{"compound": "orthorhombic SrLaScO4", "space_group": "Cmc21", "method": "HSE", "calculated band gap [eV]": 5.4}
{"compound": "tetragonal SrCrHO2", "space_group": "P4/mmm", "method": "HSE", "calculated band gap [eV]": 2.7}